DFT results

rev-vdW-DF2//r²SCAN+rVV10 predicts that the etch step (*O)3SiH + HF(g) + H2O(g) → (*O)3SiF + H2(g) + H2O(g) (HF replacing H, with H2O as the proton's relay) on α-cristobalite SiO2 cut along the (101) plane and hydroxylated to 4.9 Q³ Si–OH groups per nm² (periodic slab with a lateral area of 1.63 nm²) (remark: r2SCAN+rVV10 missed its lab check on barriers) has an E_act (adsorbed reactants → TS) of 1.30 eV, a relative TS energy (separated reactants = 0) of 0.00 eV and a ΔE‡_rev (adsorbed products → TS) of 2.09 eV.